Computed values

We ran DFT (r2SCAN) on monoclinic Na2TiO3 (No. 15) and found that its static ε_r is 9.5.

We ran DFT (r2SCAN) on rhombohedral neodymium formate (No. 160) and found that its static ε_r is 6.8.

When orthorhombic Sr2CuF6 (No. 64) is calculated with r2SCAN and HSE06, the static ε_r is 6.4.

When zinc-blende magnesium selenide is calculated with r2SCAN and r2SCAN+rVV10, the static ε_r is 6.6.

When Ba3CaSe4 (Cmmm) is calculated with r2SCAN and r2SCAN+rVV10, the static ε_r is 13.1.

When monoclinic strontium selenite (No. 11) is calculated with DFT (r2SCAN), the static ε_r is 11.6.

When tetragonal PrBi2O4Cl (No. 123) is calculated with DFT (r2SCAN), the static ε_r is 32.4.

We ran r2SCAN and r2SCAN+rVV10 on orthorhombic ordered Ba0.25Sr0.75S (No. 65) and found that its static ε_r is 11.0.

We ran DFT (r2SCAN) on monoclinic In5S5Cl (No. 11) and found that its static ε_r is 26.9.

When Ag2AlSbS4 (P1) is calculated with DFT (r2SCAN), the static ε_r is 15.0.

We ran r2SCAN and r2SCAN+rVV10 on tetragonal SrLa2Se4 (No. 122) and found that its static ε_r is 18.6.

We ran r2SCAN+U and HSE06 on monoclinic chromium metaphosphate (No. 14) and found that its static ε_r is 4.4.